Calculated properties

Task: estimate the r²SCAN result for RuPtNi$_2$Ge$_2$ (P4mm).
Answer: magnetic moment per atom 0.20 μB/atom

Q: What does PBEsol give for NbVO$_5$ (Pmn2$_1$) (ε$_{biax}$ = +0.8% in the (001) plane)?
A: The ε(0) is 101.8.

Q: What does SevenNet-l3i5 (machine-learned potential) give for NiCoGe$_2$Si$_2$ (R3m)?
A: The atomic volume is 14.0 Å^3/atom.

Task: estimate the r2SCAN50 result for BSi$_2$P (I-42d) (uniaxial [100] strain of -1.2%).
Answer: calculated band gap E$_g$ 2.84 eV